We ran revTPSS on the (11-20) surface of Cs2AgAuTe2 (P-6m2) (9.5 Å film) (remark: doubtful: it includes the strain energy of another functional's geometry) and found that its specific surface energy is 0.17 J/m^2.
When a 2D sheet of MnNb2S6 (C2/m) (1 layer) is calculated with HSE06 hybrid DFT (remark: not the ground state), the magnetic moment is 0.33 μB per atom.
We ran DFT (PBEsol) on IrRh8 (I4/mmm) and found that its lowest ω_opt(Γ) (< 0 if imaginary) is 139.3 cm-1.
We ran HSE06 hybrid DFT on Zn substituting for Ga in Sc2Ni4GaGe3 (P-4m2) (1 in 4) and found that its energy of substitution is 0.57 eV.